First-principles data

With B3LYP, we obtain for ordered Ba0.5Sr0.5Ca2P2 in C2/m, #12 (remark: doubtful: it includes the strain energy of another functional's geometry) a ΔE_mix vs. P-3m1 BaCa2P2 and P-3m1 SrCa2P2 of 5.998 meV atom⁻¹.